Simulation summary

According to r2SCAN, orthorhombic MnB2 [Immm, #71] has an average QTAIM charge of Mn of 0.60 e and an average QTAIM charge of B of -0.30 e.
At the r2SCAN level, trigonal HfZrCSb [P-3m1, #164] shows an average QTAIM charge of Hf of 1.70 e, an average QTAIM charge of Zr of 1.64 e, an average QTAIM charge of C of -2.24 e and an average QTAIM charge of Sb of -1.10 e.